First-principles data

formula & space group & system & method & calculated electronic band gap [eV] \\
\hline
Ga$_2$Al$_2$NP$_3$ (11$\bar{2}$0) surface & R3m & film thickness 9.2 Å & HISS & 2.2 \\
Fr$_2$HgF$_2$Cl$_2$ & I4/mmm & - & r²SCAN+D3(BJ)-ATM & 2.7 \\
ordered Sr$_{0.5}$Ca$_{0.5}$Mg$_2$Al$_2$N$_4$ & P1 & - & v2-sregTM & 2.6 \\
Pt$_2$Te (10$\bar{1}$0) surface & P6$_3$/mmc & film thickness 13.5 Å & hybrid DFT (HSE06) & 0.0 \\